Simulation summary

r²SCAN predicts that HfFeCo (Imma) has a √⟨v_F²⟩ of 3.45 10⁵ m/s, an ω<sub>p</sub> (E ∥ a) of 3.51 eV, a ħω_p,b of 3.74 eV and an ω<sub>p</sub>,c of 3.79 eV.

r²SCAN predicts that HoSc<sub>7</sub>Se<sub>2</sub> (Pma2) (remark: 4f moments left out; the magnetic order is undecided) has a magnetic moment of 0.00 Bohr magnetons per atom.

r²SCAN+rVV10 gives cubic PbTiO3 (Pm-3m) a bulk modulus K of 198 GPa. When PbTiO3 (tetragonal perovskite, P4mm) is measured, the bulk modulus is 88 GPa (single crystal, Brillouin light scattering).

G₀W₀@r²SCAN gives Na<sub>4</sub>(BH<sub>4</sub>)<sub>3</sub>Br (I-42m) a calculated G₀W₀ quasiparticle band gap of 9.31 eV.

HSE06 gives Mg<sub>5</sub>InRhSn<sub>11</sub>O<sub>30</sub> (Cm) a volume of 13.0 Å³/atom.

r²SCAN+U+rVV10 predicts that Cr<sub>18</sub>Si<sub>5</sub>O<sub>33</sub>(CH<sub>3</sub>)<sub>5</sub>(BO<sub>3</sub>) (R3) has a magnetic moment of 0.00 Bohr magnetons per atom.

r²SCAN gives the (301) face of Ti<sub>3</sub>BO (Pnma) a γ<sub>surf</sub> of 2.55 J/m^2.

r²SCAN gives K<sub>3</sub>AgHgSb<sub>2</sub> (Pc) a ΔE<sub>f</sub> of -0.44 eV atom⁻¹.

r²SCAN predicts that MnNi<sub>3</sub>Si<sub>8</sub> (Pm-3m) (remark: the magnetic order is undecided) has a maximum local magnetic moment of 1.22 μB, a μ<sub>0M</sub> of 0.08 T, an absolute value of the spin polarization at E<sub>F</sub> of 37 % and an energy by which FM order is favored over the best competing order of 0.0 meV per magnetic atom.

HSE06 predicts that SrTa<sub>2</sub>O<sub>6</sub> (Pbcn) has a calculated lowest direct bandgap of 6.01 eV. In experiments on SrTa2O6 (orthorhombic, Pnma), the band gap is 4.4 eV.

r²SCAN+U gives LiGdMg<sub>2</sub>Mo<sub>6</sub>O<sub>16</sub> (P3m1) a bulk modulus K of 147 GPa.

r²SCAN predicts that BiInO3 (Pnma) has a ΔE<sub>f</sub> of -1.52 eV atom⁻¹.

HSE06 with spin-orbit coupling where it matters, averaged at 300 K, over all directions predicts that CdAl2P4H4 (I-4) (carriers: holes) has a direction-averaged hole mass from HSE06 of 0.94 m_0.

r²SCAN+rVV10 predicts that the (001) surface of GaB4As5 (I-4m2) (remark: may be polar) has a γ<sub>surf</sub> of 1.33 J/m^2.

HSE06 gives SiC (P6<sub>3</sub>) a ΔE<sub>f</sub> of -0.24 eV atom⁻¹. Experiment gives SiC (phase not stated) a formation enthalpy of -65.3 kJ/mol (298 K, marked uncertain).

r²SCAN+rVV10 predicts that SrIn<sub>2</sub>S<sub>4</sub> (Cccm) has a ΔE<sub>f</sub> of -1.28 eV atom⁻¹.